DFT results

Within ωB97X-D3(BJ), gaseous SiMe2F⁻ (singlet, anion of: fluorodimethylsilicon) is found to have an E_ZPE of 2.017 eV.